Calculations on an O atom (bonded to 2 Ga and 1 Zn at 1.84 to 2.00 Å) in amorphous phase of In-Ga-Zn-O with 3:2:1 cation stoichiometry (undefected host, quenched structure no. 8) with r2SCAN (remark: such values missed their lab check; a learned potential made the glass) yield an oxygen-17 quadrupolar coupling C_Q of 5.73 MHz and an electric field gradient asymmetry parameter of 0.27.
Calculations on Sb on the Hf site in hafnon (hafnium silicate) (charge 0, spin 1/2, about D2d symmetry, nucleus: O with 1 Si at 1.62 Å, 1 Hf at 2.11 Å and 1 Sb at 2.31 Å, 2.31 Å from the atom with the most spin, mean of 4 alike) with PBEsol on HSE06 geometries (remark: this charge is never the stable one) yield an isotropic hyperfine parameter a for ¹⁷O of -16.2 MHz, an anisotropic ¹⁷O hyperfine coupling constant b (A∥ = a + 2b) of -8.69 MHz, an e²qQ/h for ¹⁷O of 3.05 MHz and a Voronoi atomic spin population ρ of 0.056 electrons.
Calculations on the V_N–P complex in tantalum nitride (P-62m) (P coordinated by 5 Ta and 2 N, vacancy formation energy included, P referenced to P2 gas and removed N to elemental N) with r2SCAN (remark: not checked against measurements) yield a dissolution energy neglecting zero-point vibrations of 3.41 eV and a solution energy E_sol including zero-point energy of 3.48 eV.
With r2SCAN, we obtain for S-doped AlN (P63mc, 1.39% of N sites substituted, 6.7×10²⁰ cm⁻³) (dopants neutral and periodically arranged, cell fixed at undoped r2SCAN, Wyckoff site symmetry m, no SOC) (remark: not checked against measurements) a total spin moment per impurity of 1 μ_B, a magnetisation projected onto the S atom of 0.00 μ_B and a magnetic moment on the atoms neighboring S of 0.12 μ_B.